Calculated properties

Within PET-MAD (a learned potential, grain ang: 18, relaxed ang: 13), a (11-22) ruthenium grain boundary with carbon atoms occupying interstices 2 and 3 is found to have a grain boundary segregation energy per defect of -0.834 eV, a grain boundary energy of -0.607 J/m^2 and an excess volume per unit area of 0.384 Å.

a (10-13) grain boundary in Ru with interstitial O at site 1 and substitutional O at the loose site was studied in PET-MAD (a learned potential), where its grain boundary segregation energy per defect equals -1.15 eV, its grain boundary energy equals -1.04 J/m^2 and its excess volume per unit area equals 0.894 Å.

Within LDA (Quantum ESPRESSO, on a learned potential's structure), the second configuration of the Cu Σ5(210) GB with interstitial S at site 2 is found to have a grain boundary segregation energy per defect of -0.824 eV and a grain boundary energy of 0.738 J/m^2.